Calculated properties

hydroxylated α-Al2O3(0001) surface (15.3 bridging OH nm⁻²), reaction O-H* + Ga2Cl6 → O-Ga2Cl5* + HCl (first ligand exchange), 1.37 nm² cell by transition-state theory on rev-vdW-DF2//r2SCAN+rVV10 (remark: r2SCAN+rVV10 missed its lab check on barriers; a barrierless path may exist; a higher saddle may lie on the way; the products lie above the transition state) → log10 k (s⁻¹) for barrier crossing from the adsorbed state, 100 °C 0.1, log10 k (s⁻¹) for barrier crossing from the adsorbed state, 200 °C 2.9, log10 k (s⁻¹) for barrier crossing from the adsorbed state, 300 °C 4.7, log10 k (s⁻¹) for barrier crossing from the adsorbed state, 400 °C 6.0
otherwise Cl-saturated Ge(001)(2×1), reaction Br* + H* → HBr(g) (recombinative desorption) at the two atoms of one dimer (Ge-Br and Ge-H), 2.56 nm² cell by transition-state theory on r2SCAN+rVV10 (remark: this method missed its lab check on barriers; the products lie above the transition state) → log10 of k in 1/s for the activated step at a temperature of 300 °C -0.7, log10 of k in 1/s for the activated step at a temperature of 400 °C 1.4, log10 of k in 1/s for the activated step at a temperature of 500 °C 2.9
α-quartz SiO2(10-10) with 7.6 vicinal silanols per nm², reaction O-H* + Si2Cl6 → O-Si(SiCl3)Cl2* + HCl (first ligand exchange; SiCl3 = trichlorosilyl), 1.31 nm² cell by transition-state theory on r2SCAN+rVV10 (remark: this method missed its lab check on barriers) → log10 k for the surface reaction of the adsorbed reactant (k in s⁻¹, 300 °C) 6.3, log10 k for the surface reaction of the adsorbed reactant (k in s⁻¹, 400 °C) 7.1
H-terminated Ge(111) except at the reaction site, reaction CH3* + H* → CH4(g) (recombinative desorption) at two neighbouring top atoms (Ge-CH3 and Sn-H), 1.25 nm² cell by transition-state theory on r2SCAN+rVV10 (remark: this method missed its lab check on barriers) → log10 of k in 1/s for the activated step at a temperature of 300 °C -6.3, log10 of k in 1/s for the activated step at a temperature of 400 °C -3.4, log10 of k in 1/s for the activated step at a temperature of 500 °C -1.2
fluorinated (111)-oriented slab of bixbyite In2O3 with 3.4 × 10¹⁴ fluorine atoms per cm², ligand transfer F* + AlH(CH3)2 → H* + AlF(CH3)2, which hands H to a top In atom (originally bonded to 3 O and 3 F), 1.78 nm² cell by transition-state theory on rev-vdW-DF2//r2SCAN+rVV10 (remark: r2SCAN+rVV10 missed its lab check on barriers; a higher saddle may lie on the way; a lower path may exist; the barrier may be largely the molecule's release from another site; the products lie above the transition state; the reagent may bind far more strongly at the surface's O) → log10 k (k in s⁻¹) at 150 °C, starting from the adsorbed state 1.2, log10 k (k in s⁻¹) at 250 °C, starting from the adsorbed state 3.6, log10 k (k in s⁻¹) at 350 °C, starting from the adsorbed state 5.2
amorphous Si3N4 with 4.3 F and 4.3 NH per nm², etch step (*N)SiF3 + Cl(g) → *N• + SiClF3(g) (Cl• breaking the last Si-N back bond, from the Si side; once the site has reacted with 2 HF), at a site where one Si atom starts bonded to F at 1.57, F at 1.58, F at 1.58, N at 1.67 Å, 1.16 nm² cell by transition-state theory on RPBE//r2SCAN+rVV10 (remark: r2SCAN+rVV10 missed its lab check on barriers; a higher saddle may lie on the way; its edge-sharing tetrahedra may be unusually reactive; one patch of a glass that a learned potential made; one site of one small amorphous model; semilocal DFT tends to lower or remove radicals' barriers; the surface is metastable, as it has a lower form) → log10 k (k in s⁻¹) at 25 °C, starting from the adsorbed state 1.3, log10 k (k in s⁻¹) at 250 °C, starting from the adsorbed state 6.2, log10 k (k in s⁻¹) at 600 °C, starting from the adsorbed state 8.8
Si(111) surface with H termination, reaction GeCl2(g) + H* → GeHCl2* (insertion in a surface bond) at a surface Si atom, 1.15 nm² cell by transition-state theory on r2SCAN+rVV10 (remark: not checked against measurements) → log10 k (s⁻¹) for barrier crossing from the adsorbed state, 800 °C 7.3, log10 k (s⁻¹) for barrier crossing from the adsorbed state, 1000 °C 8.0
GaAs(110) surface, no adsorbates or surface termination groups, reaction WF6 → WF5* + F* (dissociative adsorption), 1.35 nm² cell by transition-state theory on r2SCAN+rVV10 (remark: this method missed its lab check on barriers) → log10 k (s⁻¹) for barrier crossing from the adsorbed state, 300 °C 7.2, log10 k (s⁻¹) for barrier crossing from the adsorbed state, 400 °C 8.0
hydroxylated monoclinic-phase HfO2(-111) at 2.3 terminal plus 2.3 bridging OH per nm², reaction O-H* + BH3 → O-BH2* + H2 (first ligand exchange), 1.31 nm² cell by transition-state theory on HSE06-D3(BJ)//r2SCAN+rVV10 (remark: r2SCAN+rVV10 missed its lab check on barriers; other bonds change too) → log10 k for the surface reaction of the adsorbed reactant (k in s⁻¹, 100 °C) 3.1, log10 k for the surface reaction of the adsorbed reactant (k in s⁻¹, 200 °C) 5.4, log10 k for the surface reaction of the adsorbed reactant (k in s⁻¹, 300 °C) 6.9, log10 k for the surface reaction of the adsorbed reactant (k in s⁻¹, 400 °C) 8.0
unpassivated Al(111) surface, reaction Co(C5H5)(CO)* → Co(C5H5)* + CO* (further dissociation; following CoCp(CO)2 → Co(C5H5)(CO)* + CO*; the grafted Co is bonded to three Al of the surface), 1.10 nm² cell by transition-state theory on rev-vdW-DF2//r2SCAN+rVV10 (remark: not checked against measurements) → log10 of k in 1/s for the activated step at a temperature of 100 °C 5.9, log10 of k in 1/s for the activated step at a temperature of 200 °C 7.3, log10 of k in 1/s for the activated step at a temperature of 300 °C 8.3, log10 of k in 1/s for the activated step at a temperature of 400 °C 9.0
chlorine-passivated Si0.5Ge0.5(100)-2×1 surface with a single Cl bonded to every dimer atom, etch step (*Si)GeCl3 → *SiCl + GeCl2(g) (GeCl2 leaving; once the site has reacted with 2 Cl2), at the Ge that starts bonded to Cl at 2.18, Cl at 2.18, Cl at 2.20, Cl at 2.77 and Si at 2.53 Å, whose 2.18 Å bond breaks, whose 2.53 Å bond breaks, 1.22 nm² cell by transition-state theory on HSE06-D3(BJ)//r2SCAN+rVV10 (remark: r2SCAN+rVV10 missed its lab check on barriers; a lower path may exist; includes the strain of a crowded layer; one random arrangement of the alloy) → log (base 10) of the elementary rate constant for barrier crossing, in 1/s, at a temperature of 25 °C 6.0, log (base 10) of the elementary rate constant for barrier crossing, in 1/s, at a temperature of 250 °C 9.0, log (base 10) of the elementary rate constant for barrier crossing, in 1/s, at a temperature of 600 °C 10.6
otherwise bare InSb(110), reaction C2H5* + H* → C2H6(g) (recombinative desorption) at two bonded surface atoms (In-C2H5 and Sb-H), 1.80 nm² cell by transition-state theory on RPBE//r2SCAN+rVV10 (remark: r2SCAN+rVV10 missed its lab check on barriers) → log10 of k in 1/s for the activated step at a temperature of 300 °C 2.5, log10 of k in 1/s for the activated step at a temperature of 400 °C 4.0, log10 of k in 1/s for the activated step at a temperature of 500 °C 5.2
clean GaSb(110), reaction Zn(C2H5)2(g) → ZnC2H5* + C2H5* (dissociative adsorption; ZnC2H5 goes to the Sb atom and C2H5 to the Ga atom) at two bonded surface atoms (bare Ga and bare Sb), 1.58 nm² cell by transition-state theory on r2SCAN+rVV10 (remark: this method missed its lab check on barriers) → log10 k (s⁻¹) for barrier crossing from the adsorbed state, 400 °C 11.3, log10 k (s⁻¹) for barrier crossing from the adsorbed state, 550 °C 11.5, log10 k (s⁻¹) for barrier crossing from the adsorbed state, 700 °C 11.6
otherwise bare AlN(10-10), reaction H2O(g) + H* → OH* + H2(g) (exchange with a surface group; the molecule's H atom bonds to the surface group's H atom, and the rest of the molecule stays on the surface) at a surface Al atom, 1.23 nm² cell by transition-state theory on ωB97M-V//r2SCAN+rVV10 (remark: not checked against measurements) → log10 k (s⁻¹) for barrier crossing from the adsorbed state, 1100 °C 11.6, log10 k (s⁻¹) for barrier crossing from the adsorbed state, 1350 °C 11.9, log10 k (s⁻¹) for barrier crossing from the adsorbed state, 1600 °C 12.1
fluorinated bixbyite Y2O3(111), with 3.1 F per nm², ligand transfer F* + SiHCl(CH3)2 → Cl* + SiHF(CH3)2, which hands Cl to a top Y atom (originally bonded to 3 O and 3 F), 1.94 nm² cell by transition-state theory on HSE06-D3(BJ)//r2SCAN+rVV10 (remark: r2SCAN+rVV10 missed its lab check on barriers; the reagent may bind far more strongly at the surface's O) → log10 k (k in s⁻¹) at 150 °C, starting from the adsorbed state 0.2, log10 k (k in s⁻¹) at 250 °C, starting from the adsorbed state 2.5, log10 k (k in s⁻¹) at 350 °C, starting from the adsorbed state 4.0
hydroxylated rutile-phase SnO2(110) bearing 4.7 terminal and 4.7 bridging OH groups per nm², reaction OH* + HCOOH → O2CH* + H2O (surface group's replacement), 1.29 nm² cell by transition-state theory on rev-vdW-DF2//r2SCAN+rVV10 (remark: not checked against measurements; sensitive to the slab's thickness) → log10 k (s⁻¹) for barrier crossing from the adsorbed state, 300 °C 3.5, log10 k (s⁻¹) for barrier crossing from the adsorbed state, 400 °C 4.8
Rh(111) with its terrace covered by 4.0 Br per nm², etch step *RhBr2 + *Br → RhBr3(g) (the Rh is an adatom, and takes Br from the terrace), 0.99 nm² cell by transition-state theory on RPBE//r2SCAN+rVV10 (remark: not checked against measurements; a higher saddle may lie on the way; its electronic state is in doubt; r2SCAN+rVV10's magnetism here may be an artefact; the products lie above the transition state; the saddle may be that of another motion) → log10 of the rate constant of the barrier-crossing step at 25 °C, with k in s⁻¹ 8.0, log10 of the rate constant of the barrier-crossing step at 250 °C, with k in s⁻¹ 9.7, log10 of the rate constant of the barrier-crossing step at 600 °C, with k in s⁻¹ 10.6
hydroxylated monoclinic-phase ZrO2(-111) at 4.5 bridging OH per nm², reaction O-H* + AlMe2(OiPr) → O-AlMe(OiPr)* + CH4 (first ligand exchange), 1.33 nm² cell by transition-state theory on RPBE//r2SCAN+rVV10 (remark: r2SCAN+rVV10 missed its lab check on barriers) → log10 k for the surface reaction of the adsorbed reactant (k in s⁻¹, 100 °C) 6.9, log10 k for the surface reaction of the adsorbed reactant (k in s⁻¹, 200 °C) 8.2, log10 k for the surface reaction of the adsorbed reactant (k in s⁻¹, 300 °C) 9.1, log10 k for the surface reaction of the adsorbed reactant (k in s⁻¹, 400 °C) 9.7
H-covered InN(0001) surface, reaction B(C2H5)3(g) + H* → B(C2H5)2* + C2H6(g) (exchange with a surface group; the molecule's C atom bonds to the surface group's H atom, and the rest of the molecule stays on the surface) at a surface In atom, H on three top atoms in four, 1.30 nm² cell by transition-state theory on r2SCAN+rVV10 (remark: not checked against measurements) → log10 k (s⁻¹) for barrier crossing from the adsorbed state, 400 °C 6.0, log10 k (s⁻¹) for barrier crossing from the adsorbed state, 550 °C 7.3, log10 k (s⁻¹) for barrier crossing from the adsorbed state, 700 °C 8.2
non-crystalline InGaZnO4 bearing 6.9 surface OH groups per nm², reaction O-H* + O-TaCl4* → (O)2TaCl3* + HCl (later ligand exchange; following O-H* + TaCl5 → O-TaCl4* + HCl; the grafted Ta is bonded to one O and one OH of the surface), 1.16 nm² cell by transition-state theory on r2SCAN+rVV10 (remark: this method missed its lab check on barriers; a lower path may exist; one patch of a glass that a learned potential made; the products lie above the transition state) → decimal log of the per-second rate constant for surmounting the reaction barrier at 100 °C 4.1, decimal log of the per-second rate constant for surmounting the reaction barrier at 200 °C 6.0, decimal log of the per-second rate constant for surmounting the reaction barrier at 300 °C 7.3, decimal log of the per-second rate constant for surmounting the reaction barrier at 400 °C 8.2